{"formula": "baddeleyite-type hafnium dioxide", "case": "Ni_{i} center, charge +3, spin 1/2, about C1 symmetry, nucleus: O with 1 Ni at 1.83 Å and 3 Hf at 2.19 to 2.28 Å, 1.83 Å from the atom with the most spin", "xc": "PBEsol on HSE06 geometries", "isotropic hyperfine parameter a for ¹⁷O [MHz]": -2.29, "oxygen-17 anisotropic hyperfine constant b, defined by A∥ = a + 2b [MHz]": 1.52, "CQ(¹⁷O) [MHz]": -5.80, "atomic spin population (Voronoi partitioning) [electrons]": -0.002}
{"formula": "alpha-quartz silicon dioxide", "case": "Pt_{Si} center, charge 0, spin 1, about C2 symmetry, nucleus: O with 1 Si at 1.62 Å and 1 Pt at 1.87 Å, 1.87 Å from the atom with the most spin, mean of 2 alike", "xc": "HSE06", "isotropic hyperfine parameter a for ¹⁷O [MHz]": -11.9, "oxygen-17 anisotropic hyperfine constant b, defined by A∥ = a + 2b [MHz]": -18.2, "CQ(¹⁷O) [MHz]": -6.12, "asymmetry of the EFG tensor": 0.79, "atomic spin population (Voronoi partitioning) [electrons]": 0.225, "site-projected net spin of s character (PAW sphere) [electrons]": 0.004}
{"formula": "alpha-aluminium oxide", "sg": "R-3c", "case": "N_{O}–C_{O} complex, charge +1, spin 1, about C1 symmetry, nucleus: O with 4 Al at 1.84 to 2.00 Å, 2.74 Å from the atom with the most spin", "xc": "r²SCAN on HSE06 geometries", "remark": "the ground state is unsure; in a test radical the isotropic part was over 25% off the all-electron value", "isotropic hyperfine parameter a for ¹⁷O [MHz]": -9.99, "oxygen-17 anisotropic hyperfine constant b, defined by A∥ = a + 2b [MHz]": -3.21}